First-principles data

Q: What does HSE06 hybrid DFT give for Ca2Ta2O7 (space group Fd-3m) (+2% biaxial strain in the (001) plane)?
A: The D_calc is 6.304 g/cm3, the average nearest-neighbor distance is 2.063 Å, the min. Ta–1NN distance is 1.977 Å, the distance from tantalum to the furthest atom in its first coordination sphere is 1.998 Å and the (001) out-of-plane strain is -1.383 %.

Q: What does r2SCAN meta-GGA give for In5Ga2SbN8 (space group #156)?
A: The D_calc is 6.583 g/cm3, the average nearest-neighbor distance is 2.088 Å, the unit cell dimension a is 3.461 Å, the unit cell dimension c is 23.04 Å and the avg. NN distance at the Sb site (4 neighbors) is 2.291 Å.

Q: What does r2SCAN+D3(BJ) give for ZrSn2S6 (space group #164)?
A: The D_calc is 4.208 g/cm3, the average nearest-neighbor distance is 2.567 Å, the unit cell dimension a is 3.663 Å, the unit cell dimension c is 17.69 Å and the avg. NN distance at the S site (3 neighbors) is 2.567 Å.

Task: estimate the r2SCAN meta-GGA result for Ag4In4S6TeSe (space group #1).
Answer: D_calc 5.145 g/cm3, average nearest-neighbor distance 2.528 Å, unit cell dimension a 7.143 Å, length of lattice vector b 7.207 Å, unit cell dimension c 8.483 Å and avg. NN distance at the In site (4 neighbors) 2.539 Å

Task: estimate the r2SCAN meta-GGA result for TiCu3 (space group #221).
Answer: D_calc 7.562 g/cm3, average nearest-neighbor distance 2.646 Å, unit cell dimension a 3.741 Å and avg. NN distance at the Cu site (12 neighbors) 2.646 Å

Task: estimate the r2SCAN meta-GGA result for Hg8SSe7 (space group #156).
Answer: D_calc 7.763 g/cm3, average nearest-neighbor distance 2.660 Å, unit cell dimension a 4.355 Å, unit cell dimension c 28.51 Å and avg. NN distance at the Hg site (4 neighbors) 2.669 Å

Task: estimate the GGA-PBEsol result for Mg2Fe3Al (space group #166).
Answer: D_calc 4.776 g/cm3, average nearest-neighbor distance 2.595 Å, unit cell dimension a 4.911 Å, unit cell dimension c 12.14 Å and avg. NN distance at the Al site (6 neighbors) 2.471 Å

Q: What does r2SCAN meta-GGA give for Ca2AuGe2 (space group #12)?
A: The D_calc is 6.187 g/cm3, the average nearest-neighbor distance is 2.772 Å, the unit cell dimension a is 10.73 Å, the length of lattice vector b is 4.462 Å, the unit cell dimension c is 10.78 Å and the lattice parameter β (conventional cell) is 118.5 degrees.